Calculated properties

amorphous SiO2, reaction Si-O + CH3OH → Si-OCH3 + H-O of one molecule with one Si-O bond, mean over 3 typical bonds by r2SCAN+rVV10 (remark: barely checked against measurements; a learned potential made the glass; probably about 0.2 eV too low, to judge by coupled cluster on molecules) -> ETS (vs. free gas + empty glass) 1.28 eV, energy barrier relative to the most stable pre-reaction complex at the bond 1.55 eV
In-Ga-Zn oxide (amorphous, 4:2:3 metal atomic ratio), In atom (bonded to 6 O; 3.53 Å from the defect) at interstitial H (charge -1; as a hydroxyl; nearest metals Ga at 2.4 Å, Zn at 2.5 Å, Ga at 2.8 Å, Ga at 2.9 Å and In at 3.0 Å) by r2SCAN (remark: such values missed their lab check, which had only other elements; a learned potential made the glass; it may ionize in a larger cell; metals trap two of the electrons, and in HSE06 such forms are almost never as stable as charge +1; includes a lasting rearrangement of the glass) -> C_Q (e²qQ/h) of ¹¹⁵In -317 MHz, asymmetry parameter of the nuclear quadrupole interaction 0.27